First-principles data

Q: What does PBEsol on HSE06 geometries give for a missing As atom in ZB GaAs (charge 0, spin 1/2, about Cs symmetry, nucleus: Ga with 3 As at 2.50 to 2.63 Å and 1 Ga at 2.90 Å, 3.59 Å from the atom with the most spin, mean of 2 alike) (remark: this charge is never the stable one; the isotropic part lacks core polarization)?
A: The isotropic hyperfine parameter a(⁶⁹Ga) is 229 MHz and the dipolar hyperfine coupling T(⁶⁹Ga) (A∥ = A_iso + 2T) is 6.32 MHz.

Q: What does scalar-relativistic ωB97M-V give for a single gas-phase pair of neutral Si and Co atoms (lowest electronic state found, relative to the separated-atom limit) (remark: not checked against measurements)?
A: The interaction potential at an internuclear distance of 1.1 Å is 32.25 eV, the interaction potential at an internuclear distance of 1.2 Å is 19.69 eV, the interaction potential at an internuclear distance of 1.3 Å is 11.83 eV, the interaction potential at an internuclear distance of 1.4 Å is 6.817 eV, the interaction potential at an internuclear distance of 1.5 Å is 3.270 eV and the interaction potential at an internuclear distance of 1.6 Å is 0.962 eV.

Task: estimate the r2SCAN result for an O atom (bonded to 1 In, 1 Ga and 1 Zn; 3.02 Å from the defect) at an O vacancy holding one H (charge -1; as H on metal; the missing O was bonded to 1 Ga and 2 Zn; nearest metals Zn at 1.6 Å, Ga at 1.7 Å, Zn at 2.1 Å, Zn at 2.8 Å and Zn at 3.7 Å) in a-InGaZnO₄ (low density, 5.24 g/cc) (remark: such values missed their lab check; a learned potential made the glass; it may ionize in a larger cell; metals trap two of the electrons, and in HSE06 such forms are almost never as stable as charge +1).
Answer: ¹⁷O QCC (C_Q) 5.30 MHz and electric field gradient asymmetry parameter 0.29

Q: What does ωB97M-V//ωB97X-D3(BJ) give for the gas-phase dissociative electron attachment e⁻ + InMe(NMe2)2 → InMe(NMe2) + NMe2⁻ (remark: not checked against measurements)?
A: The reaction threshold energy from thermochemistry at 0 K is 2.03 eV.

Task: estimate the PBEsol result for a perovskite SrTiO₃ supercell of 4 formula units with 1 Ti replaced by Zn and another 2 by Nb (most stable configuration found, fully relaxed, P1 symmetry, pseudocubic a ≤ b ≤ c) (remark: not checked against measurements; the cell is polar, so this may be a frozen ferroelectric's response; omits the quantum motion that keeps real SrTiO3 non-polar; includes local shifts around the defects).
Answer: ionic polarization calculated from formal charges 12.9 μC/cm²

Q: What does rev-vdW-DF2 give for the band of the bend of OH bonded to two Al and Hf (the higher in wavenumber of 2 such; 2 modes per cell) at the reacting site before the step O-H* + O-HfCl3* → (O)2HfCl2* + HCl (earlier: HfCl4 binds at O-H and loses Cl as HCl) on hydroxylated α-Al2O3(0001), with 15.3 bridging OH per nm² (1.4 nm² cell) (remark: not checked against measurements)?
A: The per-cell infrared absorption intensity for light polarized normal to the surface is 100 km/mol.

Q: What does scalar-relativistic r²SCAN give for a single gas-phase pair of neutral Mn and Sr atoms (strontium projectile, manganese target at rest, energies in the laboratory system, classical scattering by the repulsive branch of the lowest state identified) (remark: not checked against measurements)?
A: The Sn at 259 eV is 466 eV Å², the Sn at 778 eV is 881 eV Å², the Sn at 2595 eV is 1620 eV Å² and the Sn at 7785 eV is 2450 eV Å².

Q: What does optB88-vdW//rev-vdW-DF2 give for the splitting of surface-bound C₂H₆ into 2 surface-bound CH₃ fragments on aluminum-terminated RuAl(100) (remark: the same calculation in rev-vdW-DF2 missed its lab check)?
A: The activation barrier relative to the adsorbed reactant is 2.41 eV and the TS energy vs. gas-phase reactant is 2.16 eV.

Q: What does r²SCAN-D4//ωB97X-D3(BJ) give for the gas-phase ion-pair formation e⁻ + ZnMe(GeH3) → Zn(GeH3)⁺ + CH3⁻ + e⁻ (remark: not checked against measurements)?
A: The reaction threshold energy from thermochemistry at 0 K is 9.96 eV.

Q: What does ωB97M-V//ωB97X-D3(BJ) give for the gas-phase dissociative electron attachment e⁻ + SnCl(OEt) → SnCl + OEt⁻ (remark: not checked against measurements)?
A: The reaction threshold energy from thermochemistry at 0 K is 1.83 eV.

Q: What does r²SCAN ΔSCF on r²SCAN+rVV10 geometries give for a C atom (in C8H10O2Ru; bonded to 3 H and C; one of 2 alike) of the adsorbed product of the step Ru(dmbd)(CO)3 → Ru(dmbd)(CO)2* + CO* (dmbd = 2,3-dimethylbutadiene) on clean Mo(110) surface (surface coverage 0.89 nm⁻²) (remark: its lab check passed, but had no case like this; the product may have lower forms; a charge-transfer final state, so the main line may lie higher)?
A: The C 1s binding energy (referenced to the Fermi level, calibrated to one measured line) is 284.85 eV.

Q: What does rev-vdW-DF2 give for H₂* → 2 H* on Si/Ti-terminated Ti₅Si₃(0001) (remark: this method missed its lab check; the program warned about an electronic state; the saddle is mainly another motion than the bond's breaking)?
A: The activation barrier relative to the adsorbed reactant is 0.10 eV and the TS energy vs. gas-phase reactant is -0.28 eV.